DFT results

tetragonal Ba2HfS2Se2 (I4/mmm, No. 139) by PBEsol => GH 30.49 GPa, modulus of elasticity (Hill average) 78.09 GPa, single-crystal elastic constant C11 132.1 GPa, single-crystal elastic constant C12 30.50 GPa, single-crystal elastic constant C13 26.33 GPa
triclinic Na3InI3Cl3 (P1, No. 1) by PET-OMAD-S (machine-learned potential) => GH 6.96 GPa, modulus of elasticity (Hill average) 18.51 GPa, highest Γ-point phonon frequency of the simulation cell 225.3 cm⁻¹, Poisson's ratio (Voigt–Reuss–Hill average) 0.329, longitudinal sound speed in the polycrystalline material 2.743 km/s, polycrystalline transverse sound velocity 1.384 km/s
tetragonal TaFeRh2 (P4/mmm, No. 123) by MACE-MPA-0 (machine-learned potential) => GH 113.3 GPa, modulus of elasticity (Hill average) 293.8 GPa, single-crystal elastic constant C11 324.8 GPa, single-crystal elastic constant C12 173.9 GPa, single-crystal elastic constant C13 197.7 GPa, single-crystal elastic constant C33 405.5 GPa
In2Al2AsP3 (P-4m2) by r²SCAN => GH 40.91 GPa, modulus of elasticity (Hill average) 104.0 GPa, single-crystal elastic constant C11 139.5 GPa, single-crystal elastic constant C12 30.92 GPa, single-crystal elastic constant C13 57.48 GPa
RbWF6 (R-3) by PET-OMat-S (machine-learned potential) => GH 6.47 GPa, modulus of elasticity (Hill average) 16.98 GPa, single-crystal elastic constant C11 29.62 GPa, single-crystal elastic constant C12 12.87 GPa, single-crystal elastic constant C13 6.89 GPa, single-crystal elastic constant C33 25.10 GPa
orthorhombic Y2Rh2Cu (Immm, No. 71) by PET-OMat-S (machine-learned potential) => GH 33.38 GPa, modulus of elasticity (Hill average) 90.49 GPa, Poisson's ratio (Voigt–Reuss–Hill average) 0.355, longitudinal sound speed in the polycrystalline material 4.430 km/s, polycrystalline transverse sound velocity 2.097 km/s, Debye temperature derived from elastic moduli 260.7 K
tetragonal ordered GaP0.8Sb0.2 (I-4m2, No. 119) by PET-OMAD-S (machine-learned potential) => GH 38.67 GPa, modulus of elasticity (Hill average) 98.22 GPa, single-crystal elastic constant C11 127.1 GPa, single-crystal elastic constant C12 33.34 GPa, single-crystal elastic constant C13 52.87 GPa, single-crystal elastic constant C33 108.0 GPa
tetragonal CoRh4Al5 (P4/m, No. 83) by MACE-MPA-0 (machine-learned potential) => GH 105.6 GPa, modulus of elasticity (Hill average) 269.7 GPa, single-crystal elastic constant C11 338.3 GPa, single-crystal elastic constant C12 124.0 GPa, single-crystal elastic constant C13 140.6 GPa, single-crystal elastic constant C33 324.4 GPa
orthorhombic ordered In0.4Ga0.6N (Imm2, No. 44) by PET-OMat-S (machine-learned potential) => GH 79.71 GPa, modulus of elasticity (Hill average) 201.3 GPa, Poisson's ratio (Voigt–Reuss–Hill average) 0.263, Vickers hardness (empirical model) 12.04 GPa, longitudinal sound speed in the polycrystalline material 6.263 km/s, polycrystalline transverse sound velocity 3.552 km/s
monoclinic Sr2ZnPAs (P2_1/m, No. 11) by MACE-MPA-0 (machine-learned potential) => GH 14.05 GPa, modulus of elasticity (Hill average) 37.16 GPa, Poisson's ratio (Voigt–Reuss–Hill average) 0.322, longitudinal sound speed in the polycrystalline material 3.635 km/s, polycrystalline transverse sound velocity 1.861 km/s, Debye temperature derived from elastic moduli 203.5 K
tetragonal Pb6MgSe7 (I4/mmm, No. 139) by SevenNet-0 (machine-learned potential) => GH 20.01 GPa, modulus of elasticity (Hill average) 51.46 GPa, single-crystal elastic constant C11 68.63 GPa, single-crystal elastic constant C12 44.21 GPa, single-crystal elastic constant C13 10.41 GPa, single-crystal elastic constant C33 93.59 GPa
rhombohedral MgTl2Se4 (R-3m, No. 166) by rVV10 => GH 11.26 GPa, modulus of elasticity (Hill average) 30.26 GPa, single-crystal elastic constant C11 52.59 GPa, single-crystal elastic constant C12 28.84 GPa, single-crystal elastic constant C13 17.77 GPa, single-crystal elastic constant C33 58.14 GPa
KNa2YCl6 (R3) by PET-OMAD-S (machine-learned potential) => GH 7.02 GPa, modulus of elasticity (Hill average) 18.69 GPa, single-crystal elastic constant C11 28.58 GPa, single-crystal elastic constant C12 15.84 GPa, single-crystal elastic constant C13 13.36 GPa, single-crystal elastic constant C33 25.33 GPa
trigonal Y2ZrN3 (P-3m1, No. 164) by PET-OMAD-S (machine-learned potential) => GH 137.4 GPa, modulus of elasticity (Hill average) 335.5 GPa, single-crystal elastic constant C11 374.8 GPa, single-crystal elastic constant C12 105.1 GPa, single-crystal elastic constant C13 119.5 GPa, single-crystal elastic constant C33 367.9 GPa
tetragonal SrCdIn2Ge (I4mm, No. 107) by SevenNet-l3i5 (machine-learned potential) (remark: doubtful: it relaxed to a cell whose proportions differ from the given one's by over 8%) => GH 5.83 GPa, modulus of elasticity (Hill average) 16.54 GPa, single-crystal elastic constant C11 41.61 GPa, single-crystal elastic constant C12 32.53 GPa, single-crystal elastic constant C13 27.62 GPa, single-crystal elastic constant C33 43.49 GPa
orthorhombic GaAl2BSb4 (Amm2, No. 38) by PBEsol => GH 33.27 GPa, modulus of elasticity (Hill average) 84.18 GPa, Poisson's ratio (Voigt–Reuss–Hill average) 0.265, Vickers hardness (empirical model) 5.023 GPa, longitudinal sound speed in the polycrystalline material 4.591 km/s, polycrystalline transverse sound velocity 2.595 km/s
rhombohedral ordered ZnSe0.8Te0.2 (R3m, No. 160) by PET-OMAD-S (machine-learned potential) => GH 26.13 GPa, modulus of elasticity (Hill average) 68.21 GPa, single-crystal elastic constant C11 99.27 GPa, single-crystal elastic constant C12 40.62 GPa, single-crystal elastic constant C13 34.37 GPa, single-crystal elastic constant C33 108.2 GPa
orthorhombic ordered LiBa0.5Sr0.5P (Imm2, No. 44) by PBEsol => GH 33.85 GPa, modulus of elasticity (Hill average) 81.15 GPa, highest Γ-point phonon frequency of the simulation cell 418.5 cm⁻¹, mixing energy relative to LiBaP and LiSrP in the P63/mmc structure 9.465 meV atom⁻¹, Poisson's ratio (Voigt–Reuss–Hill average) 0.199, longitudinal sound speed in the polycrystalline material 5.005 km/s
monoclinic Sr2ZnO2I2 (C2/m, No. 12) by PBEsol => GH 16.97 GPa, modulus of elasticity (Hill average) 43.99 GPa, Poisson's ratio (Voigt–Reuss–Hill average) 0.296, longitudinal sound speed in the polycrystalline material 3.352 km/s, polycrystalline transverse sound velocity 1.804 km/s
tetragonal Fe2Pd5Pt (I4/mmm, No. 139) by SevenNet-l3i5 (machine-learned potential) => GH 75.14 GPa, modulus of elasticity (Hill average) 199.4 GPa, highest Γ-point phonon frequency of the simulation cell 230.6 cm⁻¹, mixing energy relative to FePt3 and FePd3 in the Pm-3m structure -3.268 meV atom⁻¹, Poisson's ratio (Voigt–Reuss–Hill average) 0.327, longitudinal sound speed in the polycrystalline material 4.984 km/s
orthorhombic NbTa2MoB4 (Amm2, No. 38) by PET-MAD-S 1.6 (machine-learned potential) => GH 183.2 GPa, modulus of elasticity (Hill average) 436.9 GPa, Poisson's ratio (Voigt–Reuss–Hill average) 0.193, longitudinal sound speed in the polycrystalline material 6.560 km/s, polycrystalline transverse sound velocity 4.048 km/s, Debye temperature derived from elastic moduli 597.3 K
trigonal KAgTiF6 (P312, No. 149) by SevenNet-0+D3(BJ) (machine-learned potential) => GH 7.27 GPa, modulus of elasticity (Hill average) 19.78 GPa, single-crystal elastic constant C11 47.40 GPa, single-crystal elastic constant C12 34.88 GPa, single-crystal elastic constant C13 16.59 GPa, single-crystal elastic constant C33 19.58 GPa
tetragonal Y3Ir2Zn (P4/mmm, No. 123) by MACE-MPA-0 (machine-learned potential) (remark: doubtful: the cell is unstable against strain in DFT) => GH 38.92 GPa, modulus of elasticity (Hill average) 103.6 GPa, single-crystal elastic constant C11 149.7 GPa, single-crystal elastic constant C12 95.28 GPa, single-crystal elastic constant C13 80.00 GPa, single-crystal elastic constant C33 122.1 GPa
SrOCl (C2/m) by MACE-MPA-0+D3(BJ) (machine-learned potential) => GH 21.04 GPa, modulus of elasticity (Hill average) 54.97 GPa, Poisson's ratio (Voigt–Reuss–Hill average) 0.307